Simulation summary

crystal, symmetry, system, method, remark, result
GeMnO₂, Cmc2₁, -, r2SCAN+rVV10, -, formation energy per atom -1.54 eV/atom
Cd₂Ge₃O₈, C2/m, uniaxial [100] strain of +1.2%, DFT-PBEsol, doubtful, directionally averaged hole effective mass (harmonic mean) 1.851 m₀
FeNi₃Pt₃, R3m, -, PET-OMat-S (machine-learned potential), without LO-TO splitting, highest Γ-point phonon frequency 273 cm-1
Ti3CrAl2C2, P3m1, -, DFT-PBEsol, -, theoretical band-gap energy 0.00 eV
C₂Cl₃N, Cmc2₁, at p = 3 GPa, mBEEF, -, me* 1.28 m₀
Ba4AgAu2Bi, R3m, R3m order with 75% unlike pairs, DFT-HSE06, doubtful: it includes the strain energy of another functional's geometry, energy per atom referenced to the R3̄m atomic arrangement 0.955 meV atom⁻¹
Ge3Se4, C2/m, +1.6% biaxial strain in the (010) plane, MACE-MPA-0 (machine-learned potential), -, atomic volume 24.1 Å3/atom
rocksalt lutetium monobismuthide, -, -, DFT-r2SCAN, -, atomic volume 29.9 Å3/atom
CaCoSb₂, P4/nmm, at p = 6 GPa, DFT-r2SCAN, -, magnetization M 0.21 μB/atom
Ge₅Hf₄V₂, Ibam, -, DFT-PBEsol, -, formation energy per atom -0.69 eV/atom
Cd₃NiPdPtZr₃, P6̄2m, -, DFT-r2SCAN, -, "density 9.653 g/cm^3; mean nearest-neighbour distance 2.725 Å; lattice constant a 7.465 Å; unit cell dimension c 6.924 Å; ⟨dNN⟩ (Cd site, 12-fold coordination) 3.017 Å"
CaCuRuSi₂, F222, F222 ordered phase, DFT-r2SCAN, -, atomic volume 16.4 Å3/atom
LaSeTeTl, P6̄m2, -, LDA (VWN), -, theoretical band-gap energy 1.37 eV
Co₃Si₅Ta, I4̄m2, -, PET-OMat-S (machine-learned potential), -, bulk modulus B 175 GPa
AlNb₆Pb, Pm3̄, -, mBEEF, -, electronic DOS in a window of about ±0.2 eV centered on the Fermi energy 1.307 states/eV per atom
LuNO₂Zr, Imma, -, WC, doubtful: it includes the strain energy of another functional's geometry, formation energy per atom -2.69 eV/atom